DFT results

Formula, Case, Method, Mean count of surface attachment bonds [per molecule], Mean d(C_mol–Ta_surf) [Å]
bare Ta(110), "ordered monolayer of the alkyne C8H6 (R-C≡CH → RCC* + ½ H2, R = phenyl), 3.72 molecules per nm², 2 per cell", rev-vdW-DF2, 6.5, 2.28